Computed values

Q: What does r²SCAN+SOC give for Si substituting for Al (next to 6 Al, 2 Co, 2 Ir and 4 Ni) in IrCoNi4Al6 [Fmm2] (1 in 12)?
A: The mean density of states in a window of roughly ±0.4 eV centred on E<sub>F</sub> is 0.468 states/eV per atom.

Task: estimate the DFT-PBEsol result for a (11-20)-oriented surface of ordered Cd<sub>0.6</sub>Hg<sub>0.4</sub>S<sub>0.4</sub>Te<sub>0.6</sub> [R3m] (8.8 Å film).
Answer: IP 5.3 eV

Task: estimate the DFT-r2SCAN result for Ni3Pt5Si8Ge8 [I4/mmm].
Answer: volume 16 Å^3/atom

Q: What does HSEsol+SOC give for the (11-20) surface of BaPd2Ga [R-3m] (8.8 Å film)?
A: The electron work function is 3.1 eV.

Task: estimate the TASK result for a two-dimensional structure of ZrS<sub>2</sub>Br<sub>2</sub>.
Answer: calculated width of the largest electronic gap close to E<sub>F</sub> 2.258 eV and calculated energy gap between occupied and unoccupied states 2.258 eV

Q: What does WC give for a (001)-oriented surface of RbHgBr<sub>3</sub> [C2/m] (10.2 Å film)?
A: The IP is 6.4 eV.

Task: estimate the PBEsol+DMFT result for the (110) surface of V2CrCo [P4/mmm] (6.1 Å film).
Answer: largest local d moment surviving at long times in the paramagnet 1.003 μ_B, largest equal-time local magnetic moment of any d shell 2.312 μ_B and m*/m<sub>band</sub> 1.712

Task: estimate the DFT (LDA) result for a (110)-oriented surface of CsCl-type LaTl (11.1 Å film).
Answer: electron work function 3.2 eV